Computed values

With r2SCAN+rVV10, we obtain for CsNbI6 [#15] a formation energy of -0.87 eV/atom.
With r2SCAN+U, we obtain for K8Ni2Mo3O16 [#5] a density of 2.88 g/cc and a signed distance to the hull of all other phases (positive above) of 49 meV atom⁻¹.